Within DFT (PBEsol), WGeSi (No. 63) is found to have a near-Fermi-level density of states (DOS, window half-width ≈ 0.2 eV) of 0.156 states/eV per atom.